## TbNiBC (P4/nmm, tetragonal), Co(Ni) defect, sublattice concentration 1/8
PBEsol results
unit-cell edge length a: 3.507 Å
lattice parameter c: 7.463 Å
mean dopant–neighbour distance over the 4 closest atoms: 2.030 Å
relative variation of the volume per atom: -0.192 %

## Ca9Sn3O2 (P-3m1), Ga substituting for Sn (site 2 of 2), 1 in 6
PET-OMat-S+D3(BJ) (machine-learned potential) results
ΔE_sub: 1.35 eV

## Ag2Cu3 (P42/m, tetragonal)
MS-B86bl results
DOS near EF (about ±0.4 eV): 0.286 states/eV per atom

## K3GaH6 (Fm-3m, cubic)
HSE12s results
mean atomic volume: 15.5 Å³/atom

## ordered MgBr0.5I1.5 (Pm, monoclinic), 2D sheet, number of layers: 3
HSE06+D3 results
CBM depth below vacuum: 2.41 eV

## CmO2 (Fm-3m, cubic), Y(Cm) defect, sublattice concentration 1/8
HSE06 results
total spin moment ms of the cell: 41 μB
maximum atom-resolved spin moment: 5.759 μB

## CoCrFeO4 (Imma), Ni substituting for Fe, 1 in 4
r²SCAN+rVV10 results
remark: not the ground state; doubtful: it includes the strain energy of another functional's geometry
ΔE_sub: 1.59 eV

## AlVO4 (Pnc2), N substituting for O (next to 2 Al and 1 V), 1 in 16
r²SCAN results
total spin moment ms of the cell: 1 μB
maximum atom-resolved spin moment: 0.678 μB

## PtAu5Zn2 (Pm, monoclinic), pair in the close arrangement
r²SCAN results
minimum distance between the two platinum atoms: 2.921 Å

## FeAl6 (Cmcm, orthorhombic), As(Al) defect (site 3 of 3), sublattice concentration 1/24
PBEsol results
ΔE_sub: 0.90 eV

## (101)-oriented Y5Ru4Ga surface (P4/mmm, tetragonal), thickness t = 13.3 Å
HSE06 results
calculated band-gap energy: 0.00 eV

## ScPd14Ag (P4/mmm, tetragonal), neutral V(Pd) defect (site 2 of 5), 32-atom supercell
r²SCAN results
mean outward relaxation of the nearest neighbours around the defect: -0.033 Å
largest displacement of a host atom: 0.051 Å

## La5Ru2Au (Fmmm, orthorhombic), neutral V(Ru) defect, 32-atom supercell
PBEsol results
DOS near EF (about ±0.4 eV): 1.024 states/eV per atom

## WSSe (Pm), sheet, 2 layers
HSE06+D3(BJ) results
remark: doubtful
IP: 5.52 eV

## Pd4Cu3In2 (C2/m)
HSEsol results
DOS near EF (about ±0.4 eV): 0.260 states/eV per atom

## Hf4S (P2/c)
r²SCAN results
DOS near EF (about ±0.2 eV): 0.516 states/eV per atom

## Ru3Rh2Co7 (P3m1, trigonal)
MACE-MPA-0 (machine-learned potential) results
formation energy: 0.10 eV per atom

## MgCd2Se2Te (P3m1)
PET-OMAD-S (machine-learned potential) results
formation energy: -0.70 eV per atom

## PbZnTe2, neutral V(Pb) defect in a sheet, 36-atom supercell, referenced to the pure elements
r²SCAN results
energy of formation: 2.59 eV

## Mg3Y3IrCuZn (P3, trigonal), neutral V(Mg) defect, 27-atom supercell
HSE06 results
DOS near EF (about ±0.4 eV): 0.649 states/eV per atom

## (11-20)-oriented AgInSn surface (R3m, rhombohedral), thickness t = 8.4 Å
PBEsol results
surface energy per unit area: 0.39 J/m2

## ZrTiSe2Te2, Br substituting for Te (site 4 of 4) in a sheet, 1 in 12
r²SCAN results
remark: doubtful
DOS near EF (about ±0.4 eV): 0.447 states/eV per atom

## La3Sc2Ge3 (P63/mcm), Lu substituting for Sc, 1 in 8
r²SCAN+SOC results
DOS near EF (about ±0.4 eV): 0.964 states/eV per atom

## Mn2CoPd2Ni3 (Pmm2), neutral Mn vacancy (next to 2 Co, 4 Ni and 6 Pd), 32-atom cell, from the pure elements
PBEsol results
energy of formation: 1.87 eV

## Mg2Ac4Ni2O11N (P4/mmm, tetragonal), dopant pair: middle
HSE06 results
calculated largest spacing between adjacent energy levels near the Fermi level: 0.350 eV
total spin moment ms of the cell: 2 μB
maximum atom-resolved spin moment: 0.643 μB

## PtNi2Cu3Al6 (P4mm), neutral Al vacancy (site 1 of 6), 48-atom cell, from the pure elements
PBEsol results
energy of formation: 1.88 eV

## AlGeP (P3m1)
PBEsol results
polycrystalline shear wave velocity: 3.710 km/s
θD from elastic constants: 441.9 K

## Ti4C2O (C2/m, monoclinic)
BEEF-vdW results
remark: doubtful: it includes the strain energy of another functional's geometry
formation energy: -1.28 eV per atom

## HgB2SnO6 (R-3, rhombohedral), neutral V(O) defect, 40-atom supercell
PBEsol results
calculated largest spacing between adjacent energy levels near the Fermi level: 1.625 eV
calculated HOMO-LUMO gap: 1.625 eV

## (100)-oriented RbCrI3 surface (C2/m, monoclinic), thickness t = 6.8 Å
PBEsol results
WF: 3.57 eV

## Zr5Sn3N (P63/mcm), neutral Zr interstitial, 36-atom cell, from the pure elements
r²SCAN+SOC results
remark: doubtful: it includes the strain energy of another functional's geometry
energy of formation: 5.21 eV

## (110)-oriented Sn3Te surface (P4/mmm, tetragonal), thickness t = 6.1 Å
HSE06 results
remark: doubtful
DOS near EF (about ±0.2 eV): 0.453 states/eV per atom